First-principles data

HSE06-D3(BJ)//r2SCAN+rVV10 gives HfCl4 adsorbed on F-terminated amorphous HfO₂ (6.7 F nm⁻²) (1.19 nm² cell) (remark: not checked against measurements; includes a rearrangement of the surface; one patch of a glass that a learned potential made; the slab has a lower form) a molecular adsorption energy (negative if bound) of -2.05 eV.
rev-vdW-DF2//r2SCAN+rVV10 gives MoCl5 adsorbed on a full inhibitor layer of acetone (bound by acetone → C3H5O* + ½ H2; 4.7 per nm²) on clean (110) surface of tungsten (1.48 nm² cell) (remark: not checked against measurements; the adsorbed precursor is ionized, so this holds only at about one per cell) a molecular adsorption energy (negative if bound) of -1.53 eV.
rev-vdW-DF2//r2SCAN+rVV10 gives MoO2Cl2 adsorbed on a full inhibitor layer of benzoic acid (bound by PhCOOH + OH* → C7H5O2* + H2O; 3.4 per nm²) on a-SiO₂ (4.1 OH/nm²) (1.45 nm² cell) (remark: not checked against measurements; one patch of a glass that a learned potential made; the slab has a lower form) a molecular adsorption energy (negative if bound) of -0.36 eV.
r2SCAN+rVV10 gives bis(cyclopentadienyl)ruthenium adsorbed on Si(100)-(2×1), with one NH2 and one H on each dimer, and every NH2 on the same side of the row (1.18 nm² cell) (remark: not checked against measurements) a molecular adsorption energy (negative if bound) of -0.69 eV.
optB88-vdW//r2SCAN+rVV10 predicts that tricarbonyl(trimethylenemethane)ruthenium adsorbed on a full inhibitor layer of (3-aminopropyl)triethoxysilane (bound by APTES → SiC9H22NO3* + ½ H2; 1.3 per nm²), less one molecule per cell, on clean (0001) surface of ruthenium (1.57 nm² cell) (remark: not checked against measurements) has a molecular adsorption energy (negative if bound) of -0.89 eV.
optB88-vdW//r2SCAN+rVV10 predicts that tricarbonyl(trimethylenemethane)ruthenium adsorbed on clean (111) surface of copper (0.88 nm² cell) (remark: not checked against measurements; a lower, reacted state exists) has a molecular adsorption energy (negative if bound) of -0.20 eV.
r2SCAN+rVV10 predicts that MoO2Br2 adsorbed on a full inhibitor layer of butanethiol (bound by BuSH → C4H9S* + ½ H2; 5.9 per nm²) on clean (110) surface of molybdenum (1.54 nm² cell) (remark: not checked against measurements; it binds more strongly between the inhibitors; the adsorbed precursor is ionized, so this holds only at about one per cell) has a molecular adsorption energy (negative if bound) of -0.83 eV.
ωB97M-V//r2SCAN+rVV10 predicts that bis(acetylacetonato)dicarbonylruthenium adsorbed on amorphous TiO2 with 4.1 OH per nm² (1.46 nm² cell) (remark: not checked against measurements; a lower, reacted state exists; one patch of a glass that a learned potential made) has a molecular adsorption energy (negative if bound) of -1.42 eV.
r2SCAN+rVV10 gives MoCl5 adsorbed on a full inhibitor layer of p-toluidine (bound by toluidine → C7H8N* + ½ H2; 5.6 per nm²) on bare TiN(100) (1.78 nm² cell) (remark: not checked against measurements; the adsorbed precursor is ionized, so this holds only at about one per cell) a molecular adsorption energy (negative if bound) of -1.34 eV.
rev-vdW-DF2//r2SCAN+rVV10 predicts that HfCl4 adsorbed on a full inhibitor layer of pyridine (bound by pyridine → C5H4N* + H*; 2.0 per nm²), less one molecule per cell, on amorphous MoO₃, OH coverage 4.1 nm⁻² (native MoOx model) (1.46 nm² cell) (remark: not checked against measurements; a better pose may have been missed; one patch of a glass that a learned potential made) has a molecular adsorption energy (negative if bound) of -1.53 eV.
RPBE//r2SCAN+rVV10 predicts that tetraisopropoxohafnium adsorbed on bare cubic-phase TaN(100) with a distortion (1.54 nm² cell) (remark: not checked against measurements; a structure isn't fully relaxed; its electronic state is in doubt; the ideal slab's distortion is peculiar to this cell) has a molecular adsorption energy (negative if bound) of -0.57 eV.
RPBE//r2SCAN+rVV10 predicts that tricarbonyl(1,3-cyclohexadiene)ruthenium adsorbed on disordered RuO2 layer on Ru(0001), with 3.8 OH per nm² (a model of ruthenium's native oxide) (1.57 nm² cell) (remark: not checked against measurements; a lower, reacted state exists; its electronic state is in doubt; one patch of a glass that a learned potential made) has a molecular adsorption energy (negative if bound) of 0.61 eV.
r2SCAN+rVV10 predicts that (1-ethyl-1,4-cyclohexadiene)(ethylbenzene)ruthenium adsorbed on F/NH-terminated amorphous Si₃N₄ (4.3 F nm⁻², 4.3 NH nm⁻²) (1.16 nm² cell) (remark: not checked against measurements; crowded by its periodic images; one patch of a glass that a learned potential made; the slab has a lower form) has a molecular adsorption energy (negative if bound) of -0.96 eV.
rev-vdW-DF2//r2SCAN+rVV10 predicts that tricarbonyl(trimethylenemethane)ruthenium adsorbed on a full inhibitor layer of (dimethylamino)trimethylsilane (bound by SiMe3(NMe2) → SiC4H12N* + CH3*; 0.9 per nm²) on adsorbate-free amorphous Al₂O₃ (1.11 nm² cell) (remark: not checked against measurements; one patch of a glass that a learned potential made) has a molecular adsorption energy (negative if bound) of -0.80 eV.
optB88-vdW//r2SCAN+rVV10 predicts that MoCl5 adsorbed on Si₀.₅Ge₀.₅(100) with OH on each dimer's Si and H on its Ge, on alternate sides of the row (1.22 nm² cell) (remark: not checked against measurements; one random arrangement of the alloy) has a molecular adsorption energy (negative if bound) of -1.69 eV.